{"formula": "Ga dangling bond (backed by three N) with added H near the interface of SiO2 on the polar faces of GaN", "case": "0.7 Å into the GaN from interface 1, the Ga face, (0001), of GaN against SiO2", "xc": "r2SCAN", "remark": "one site in one model; a lower structure may be missing; not checked against measurements", "binding energy (positive if bound) relative to interstitial H 4.8 Å into the GaN (Fermi level at the VBM of GaN) [eV]": -1.36, "binding energy (positive if bound) relative to interstitial H 4.8 Å into the GaN (Fermi level at mid-gap of GaN) [eV]": 1.00, "binding energy (positive if bound) relative to interstitial H 4.8 Å into the GaN (Fermi level at the CBM of GaN) [eV]": 3.03}